formula	symmetry	case	theory	remark	result
lanthanum sulfide	C2/m, No. 12	(010)-oriented surface, 18.9 Å film	DFT-r2SCAN	-	electron affinity 2.60 eV
RhRuLaAs₂	I-4m2, No. 119	neutral rhodium-on-lanthanum antisite, 25-atom cell, from the pure elements	DFT-PBEsol	-	defect formation energy 3.62 eV
CuHf₆As₂	P-62m, No. 189	(10-10)-oriented surface, 6.3 Å film	DFT-r2SCAN	-	work function 3.97 eV
AuRbCsP	Amm2, No. 38	neutral gold vacancy defect, 32-atom cell, from the pure elements	DFT-PBEsol	-	defect formation energy 1.79 eV
Ni₂Sr₂As₂N	C2/m, No. 12	(010)-oriented surface, 5.9 Å film	DFT-r2SCAN	-	surface energy 1.06 J/m²
FeC₆Sn₂N₆	P-3, No. 147	sheet, 1 layer	DFT (LDA)	doubtful	hole mass (harmonic mean over directions) 2.864 m_e
Y3RhAl3Sn2	P-62m	(10-10) surface, 12.4 Å film	SevenNet-0 (machine-learned potential)	-	surface energy 0.91 J/m²
Ag2AlBSe4	I-4	(100) surface, 5.8 Å film	HSE03	-	calculated smallest direct gap 2.364 eV
InZn₃Pt₄Sr₂	P-4m2, No. 115	substitutional thallium impurity at the indium site, 1 in 4	r²SCAN+D3(BJ)-ATM	-	density of states within about 0.4 eV of the Fermi level 0.338 states/eV per atom
GaAgScLa	-	(110) film, about 13 Å thick, with Al for the outermost Ga	DFT-PBEsol	-	mean distance to the nearest neighbour 2.916 Å; height between the outermost atoms 10.74 Å; distance from a replaced site to the nearest atom of the rest of the film 3.013 Å
CaCu3S3	R-3	Sr substituting for Ca, 1 in 8	DFT-PBEsol	-	substitution energy 0.14 eV
SnIrBaGe	P4/nmm, No. 129	(100)-oriented surface, 6.3 Å film	DFT-PBEsol	-	surface energy 0.86 J/m²
Al₁₃Mn₄Si₄	I-4m2, No. 119	-	r²SCAN+rVV10	-	density of states within about 0.4 eV of the Fermi level 0.391 states/eV per atom; spin polarisation near the Fermi level 10.24 %
AlWNbC	P-3m1, No. 164	substitutional mercury impurity at the aluminum site, 1 in 8	r²SCAN+SOC	-	density of states within about 0.4 eV of the Fermi level 0.401 states/eV per atom
Zn₂AuCa	-	(010) film, about 10 Å thick (on the ordered crystal's own axes), with Li for the outermost Ca	DFT-HSE06	-	work function 3.60 eV
triiron aluminide	I4/mmm, No. 139	(100)-oriented surface, 8.0 Å film	DFT-r2SCAN	doubtful: it includes the strain energy of another functional's geometry	surface energy 2.13 J/m²
Al₈NiZr₂	P4/mmm, No. 123	neutral aluminum-on-zirconium antisite, 33-atom cell, from the pure elements	DFT-r2SCAN	-	defect formation energy 2.40 eV
Ta₂AlScO₈	Cmmm, No. 65	(100)-oriented surface, 9.7 Å film	DFT-HSE06	-	calculated smallest direct gap 1.585 eV
AlCrTiC	P-6m2, No. 187	neutral aluminum vacancy defect (next to 6 Al and 6 Cr), 32-atom cell, from the pure elements	DFT-PBEsol	doubtful: the cells may be in different spin or electronic states, so their differences needn't come from the stated change	defect formation energy 2.46 eV
thortveitite (scandium disilicate)	C2/m, No. 12	substitutional tellurium impurity at the scandium site, 1 in 8	rev-vdW-DF2	-	calculated gap between filled and empty levels 0.482 eV
alpha-tin	Fd-3m, No. 227	(311)-oriented surface, 5.9 Å film, hydrogen-capped	DFT-PBEsol	-	ionization potential 5.02 eV
Li₅Ni₇	Pmm2, No. 25	-	DFT-HSE06	doubtful: it includes the strain energy of another functional's geometry	energy of formation -0.02 eV per atom
AgLa₂Si	P2₁/m, No. 11	(010)-oriented surface, 8.8 Å film	r²SCAN+rVV10	-	work function 2.90 eV
ScLiNa₂Cl₆	R3, No. 146	neutral lithium-on-scandium antisite, 40-atom cell	DFT-HSE06	doubtful	calculated widest gap near the Fermi level 2.464 eV